formula & case & method & remark & QCC C_Q for In-115 [MHz] & quadrupolar asymmetry parameter η$_Q$ \\
\hline
a-InGaZnO$_4$ (cooling rate 270 K/ps) & In atom (bonded to 6 O; 3.83 Å from the defect) at an O vacancy holding one H (charge +1; as H on metal; the missing O was bonded to 1 In, 1 Ga and 2 Zn; nearest metals Ga at 1.9 Å, Zn at 2.0 Å, In at 2.1 Å, Zn at 2.6 Å and Ga at 3.5 Å) & r2SCAN & such values missed their lab check, which had only other elements; a learned potential made the glass & -219 & 0.85 \\